Computed values

| Crystal | Symmetry | Case | Method | Remark | Result | expt. |
|---|---|---|---|---|---|---|
| HfTa3P2 | I4mm | - | DFT-r2SCAN | - | crystallographic density D<sub>x</sub> 13.24 g/cm³; mean NN distance 2.605 Å; lattice parameter along the a axis 3.774 Å; c-axis lattice parameter 13.79 Å; average distance from the Ta site to the atoms in its nearest-neighbour shell 2.677 Å | - |
| SnTi<sub>3</sub> | Pm-3m, #221 | ε<sub>biax</sub> = -0.8% in the (001) plane | DFT-r2SCAN | - | crystallographic density D<sub>x</sub> 6.097 g/cm³; mean NN distance 2.914 Å; shortest Sn–X distance (X in the first shell) 2.914 Å; longest Sn bond length in the first coordination shell 2.944 Å; (001) out-of-plane strain 1.220 % | unstrained SnTi3 (P63/mmc): density = 6 g/cm³ |
| Mn<sub>4</sub>Cs<sub>2</sub>Se<sub>3</sub>S | Amm2, #38 | - | DFT-PBEsol | not the ground state | crystallographic density D<sub>x</sub> 6.162 g/cm³; mean NN distance 2.509 Å; lattice parameter along the a axis 5.228 Å; b lattice parameter 5.229 Å; c-axis lattice parameter 14.88 Å; mean distance d<sub>avg</sub> of the 4 nearest atoms from the Mn site 2.330 Å | - |
| AgCuGa2Te2S2 | C2 | - | DFT-r2SCAN | - | crystallographic density D<sub>x</sub> 5.445 g/cm³; mean NN distance 2.408 Å; lattice parameter along the a axis 13.06 Å; b lattice parameter 5.677 Å; c-axis lattice parameter 5.700 Å; angle between the a and c axes of the conventional cell 114.5 deg | - |
| Al<sub>3</sub>P<sub>2</sub>Sb | I-4m2, #119 | - | DFT-PBEsol | - | crystallographic density D<sub>x</sub> 3.168 g/cm³; mean NN distance 2.437 Å; lattice parameter along the a axis 4.034 Å; c-axis lattice parameter 17.05 Å; mean distance d<sub>avg</sub> of the 4 nearest atoms from the Sb site 2.605 Å | - |
| Al<sub>3</sub>Co<sub>2</sub> | P-3m1, #164 | - | DFT-r2SCAN | - | crystallographic density D<sub>x</sub> 4.945 g/cm³; mean NN distance 2.401 Å; lattice parameter along the a axis 3.993 Å; c-axis lattice parameter 4.835 Å; mean distance d<sub>avg</sub> of the 11 nearest atoms from the Co site 2.515 Å | - |
| CrN | P-62m | - | DFT-r2SCAN | - | crystallographic density D<sub>x</sub> 6.127 g/cm³; mean NN distance 1.891 Å; lattice parameter along the a axis 4.841 Å; c-axis lattice parameter 2.645 Å; average distance from the Cr site to the atoms in its nearest-neighbour shell 1.976 Å | CrN (fcc, Fm-3m): density = 6.14 g/cm³ |
| TeS<sub>2</sub> | P4<sub>1</sub>2<sub>1</sub>2, #92 | - | DFT-r2SCAN | - | crystallographic density D<sub>x</sub> 3.810 g/cm³; mean NN distance 2.388 Å; lattice parameter along the a axis 6.121 Å; c-axis lattice parameter 8.920 Å; mean distance d<sub>avg</sub> of the 2 nearest atoms from the S site 2.538 Å | - |
| K<sub>2</sub>S | P4<sub>2</sub>/mnm, #136 | - | DFT-HSE06 | - | crystallographic density D<sub>x</sub> 1.488 g/cm³; mean NN distance 3.101 Å; lattice parameter along the a axis 7.035 Å; c-axis lattice parameter 4.973 Å; mean distance d<sub>avg</sub> of the 3 nearest atoms from the K site 3.109 Å | K2S (Fm-3m): density = 1.81 g/cm³ (287 K) |
| ZrZnAl2 | P4/mmm | - | DFT-r2SCAN | - | crystallographic density D<sub>x</sub> 5.230 g/cm³; mean NN distance 2.864 Å; lattice parameter along the a axis 4.075 Å; c-axis lattice parameter 4.026 Å; mean distance d<sub>avg</sub> of the 12 nearest atoms from the Zn site 2.870 Å | - |
| CaRaBr<sub>4</sub> | C2/m, #12 | - | DFT-r2SCAN | - | crystallographic density D<sub>x</sub> 4.553 g/cm³; mean NN distance 3.125 Å; avg. distance from Ca to its 8 NNs 3.162 Å | - |
| In<sub>2</sub>Ag<sub>3</sub>Ni | P2/m, #10 | - | DFT-r2SCAN | - | crystallographic density D<sub>x</sub> 9.655 g/cm³; mean NN distance 2.747 Å; lattice parameter along the a axis 4.438 Å; b lattice parameter 3.733 Å; c-axis lattice parameter 6.711 Å; angle between the a and c axes of the conventional cell 108.8 deg | - |